Computed values

Measurements on TlSnPS4 (orthorhombic) find a density of 4.61 g/cm³ (X-ray density). r2SCAN+rVV10 gives TlSnPS4 (Pna21) a shear modulus of elasticity of 12.1 GPa, a Young's modulus E of 31.1 GPa, a ν of 0.28, a crystallographic density Dx of 4.64 g/cm3, a K of 23.9 GPa and an AU of 1.4.
As measured, O5Ta2 (phase not stated) has a refractive index of 2.24 (single crystal, at 514.5 nm). r2SCAN shifted to the HSE06 gap gives O5Ta2 (C2, no. 5) a n (E ∥ b, λ = 589 nm) of 2.20, a RI at 589 nm (vibration direction 15° from a) of 2.34 and a refractive index at 589 nm at 43° to the c axis of 2.48.
DFT-r2SCAN predicts that Al2MnTi (P4/mmm, no. 123) has a mean Bader charge on titanium atoms of 0.98 e, a mean Bader charge on manganese atoms of -0.53 e and a mean Bader charge on aluminum atoms of -0.22 e.
r2SCAN+rVV10 shifted to the HSE06 gap predicts that C10H10Br2O2 (Cc, no. 9) has a long-wavelength limit of the optical refractive index n∞ of 1.85, an electronic contribution to the dielectric constant of 3.41, a 589 nm refractive index of 1.94, a birefringence in the long-wavelength limit of 0.537, a Δn(589 nm) of 0.680 and a direct absorption edge (α = 1 μm⁻¹) of 2.72 eV.
DFT-r2SCAN predicts that Y3Pt2Ga4 (C2/m) has a ρ × λ (worst axis) of 49.3 ×10⁻¹⁶ Ω m².
DFT-r2SCAN gives NbTa4W4 (I4/mmm, no. 139) a Ta 5d orbital occupancy per atom of 4.0, an occupied Ta 5d band centre relative to EF of -1.96 eV, a Nb 4d orbital occupancy per atom of 4.4, an occupied Nb 4d band centre relative to EF of -1.75 eV, a W 5d orbital occupancy per atom of 4.9 and an occupied W 5d band centre relative to EF of -2.30 eV.
DFT-r2SCAN predicts that Cs2F6InTl (Fm-3m, no. 225) has a main component Vzz of the EFG tensor at Cs of 0.00 ×10²¹ V/m², a main component Vzz of the EFG tensor at Tl of 0.00 ×10²¹ V/m², a main component Vzz of the EFG tensor at In of 0.00 ×10²¹ V/m², a main component Vzz of the EFG tensor at F of 7.23 ×10²¹ V/m² and an asymmetry parameter η of the F EFG tensor of 0.00.
DFT-r2SCAN predicts that InPd4Sr2Zn3 (P-4m2, no. 115) has an average Bader volume of Sr of 18.8 Å3, an average Bader volume of Pd of 24.0 Å3, an average Bader volume of Zn of 16.5 Å3 and an average Bader volume of In of 21.4 Å3.
DFT-r2SCAN predicts that NbIr4Al5 (P4/mmm) has a nearest-neighbour Ir–Al distance of 2.58 angstrom and a nearest-neighbour Nb–Al distance of 2.85 angstrom.
r2SCAN + SOC gives FSe (P1, no. 1) an energy separation of the spin-split valence bands of 180 meV, a conduction-band spin splitting Δc of 9 meV and a spin-splitting strength α in the conduction band of 0.22 eV Å.
r2SCAN+rVV10 gives GaGeS (R-3m) a density-of-states mass of conduction electrons of 0.16 m_0, a 300 K effective density of conduction-band states NC of 1.6e+18 per cm³, a gap to the next-higher conduction band of 0.98 eV, a hole effective mass of 0.39 m_0, a hole DOS mass mdh of 1.6 m_0 and a 300 K effective density of valence-band states NV of 5.1e+19 per cm³.
DFT-r2SCAN gives In2OY5 (Pnma, no. 62) a main component Vzz of the EFG tensor at O of 1.33 ×10²¹ V/m², an asymmetry parameter η of the O EFG tensor of 0.31, an abs(CQ) for O of 0.826 MHz and a highest zero-field quadrupole resonance frequency of the O nuclei of 0.243 MHz.